When Sr2LaTaSe6 in No. 148 is calculated with PET-OMat-S (machine-learned potential) (remark: without LO-TO splitting), the top optical phonon is 232 cm⁻¹.